{"compound": "rhombohedral P7 Si1 Th6", "space_group": "R3", "method": "DFT-r2SCAN", "net magnetic moment μ [μB/atom]": 0.00}
{"compound": "tetragonal Br1 F1 Hg4", "space_group": "I4mm", "method": "r2SCAN+rVV10", "net magnetic moment μ [μB/atom]": 0.00}
{"compound": "orthorhombic Nb1 O7 Sm3", "space_group": "Ama2", "method": "DFT-r2SCAN", "remark": "4f moments left out", "net magnetic moment μ [μB/atom]": 0.00}
{"compound": "orthorhombic Ca1 P1 Pt1", "space_group": "Pmc21", "method": "r2SCAN+rVV10", "net magnetic moment μ [μB/atom]": 0.00}
{"compound": "orthorhombic B1 Br1 Se1", "space_group": "Pnma", "method": "r2SCAN+D4", "net magnetic moment μ [μB/atom]": 0.00}
{"compound": "monoclinic Li2 Ni3 O5", "space_group": "C2/m", "method": "r2SCAN+U", "remark": "the magnetic order is undecided", "net magnetic moment μ [μB/atom]": 0.40}
{"compound": "tetragonal V1 W4", "space_group": "I4/m", "method": "DFT-r2SCAN", "net magnetic moment μ [μB/atom]": 0.00}
{"compound": "Cu2SnS3", "space_group": "Cc", "method": "r2SCAN+rVV10", "net magnetic moment μ [μB/atom]": 0.00}
{"compound": "Pb(PF6)2", "space_group": "P-4m2", "method": "r2SCAN+rVV10", "net magnetic moment μ [μB/atom]": 0.00}
{"compound": "tetragonal Ac1 Al2 La1 O6", "space_group": "P4/mmm", "method": "DFT-r2SCAN", "net magnetic moment μ [μB/atom]": 0.00}
{"compound": "tetragonal Cu1 Ni1 Ti1", "space_group": "I4mm", "method": "r2SCAN+rVV10", "net magnetic moment μ [μB/atom]": 0.00}
{"compound": "Ba2PbO3", "space_group": "P-1", "method": "r2SCAN+rVV10", "net magnetic moment μ [μB/atom]": 0.00}
{"compound": "tetragonal Ba2 Nb4 O9 Zr1", "space_group": "P4/mmm", "method": "DFT-r2SCAN", "net magnetic moment μ [μB/atom]": 0.00}
{"compound": "trigonal In1 Te2", "space_group": "P-3m1", "method": "DFT-r2SCAN", "net magnetic moment μ [μB/atom]": 0.00}
{"compound": "MgIr3B4", "space_group": "P63/m", "method": "r2SCAN+rVV10", "net magnetic moment μ [μB/atom]": 0.00}
{"compound": "monoclinic Ca3 Pd1 S4", "space_group": "C2/m", "method": "r2SCAN+rVV10", "net magnetic moment μ [μB/atom]": 0.00}
{"compound": "rhombohedral Cd1 Pb2 Sn2 Te5", "space_group": "R-3m", "method": "r2SCAN+rVV10", "net magnetic moment μ [μB/atom]": 0.00}
{"compound": "hexagonal Al1 O2 Pt1", "space_group": "P63/mmc", "method": "DFT-r2SCAN", "net magnetic moment μ [μB/atom]": 0.00}
{"compound": "rhombohedral Cd1 Co2 O6 Pr1", "space_group": "R32", "method": "DFT-r2SCAN", "remark": "4f moments left out; the magnetic order is undecided", "net magnetic moment μ [μB/atom]": 0.36}
{"compound": "orthorhombic Au1 Ga1 Na1", "space_group": "Imm2", "method": "DFT-r2SCAN", "net magnetic moment μ [μB/atom]": 0.00}
{"compound": "monoclinic As2 Au2 Cs3 Cu1", "space_group": "C2/m", "method": "DFT-r2SCAN", "net magnetic moment μ [μB/atom]": 0.00}
{"compound": "Bi2HgSe2Br4", "space_group": "C2/m", "method": "DFT-r2SCAN", "net magnetic moment μ [μB/atom]": 0.00}
{"compound": "rhombohedral In1 Mg1 Te3 Y1", "space_group": "R3m", "method": "DFT-PBE", "net magnetic moment μ [μB/atom]": 0.00}
{"compound": "trigonal Bi2 Ge2 S5", "space_group": "P-3m1", "method": "optB86b-vdW", "net magnetic moment μ [μB/atom]": 0.00}